DFT results

the reaction CH2CHCHCO* → CHCHCHCO* + H* on Rh(111) was studied in optB88-vdW//rev-vdW-DF2 (remark: the same calculation in rev-vdW-DF2 missed its lab check), where its forward barrier E_a,fwd, referenced to the adsorbed reactant equals 0.69 eV and its saddle-point energy with respect to the gaseous reactant equals -2.18 eV.
The reaction B-N + H2 → B-H + H-N of one molecule with one B-N bond in sp²-hybridized amorphous BN (for one representative 1.45 Å B–N bond, attacked B coordinated by 3 N, leaving N by 3 B, at 116° and 130° to the breaking bond) was studied in r2SCAN+rVV10 (remark: the glass is a bond-switching model; the attacked bond doesn't fully break), where its transition-state ΔZPE with respect to the free molecule and the bare glass equals 0.17 eV and its ΔE_ZPE for the reaction (starting from the free gas and the empty glass) equals 0.33 eV.
Within r2SCAN-D4//ωB97X-D3(BJ), the gas-phase ion-pair formation e⁻ + SnF4(PMe3) → SnF3(PMe3)⁺ (as loosely held pieces) + F⁻ + e⁻ (remark: not checked against measurements) is found to have a thermochemical threshold E_th(0 K) of 6.68 eV.
the gas-phase dissociation SiMe(OSiH3) → Si(OSiH3) + CH3 was studied in CCSD(T)//ωB97X-D3(BJ) (remark: not checked against measurements), where its 0 K bond dissociation energy equals 3.15 eV.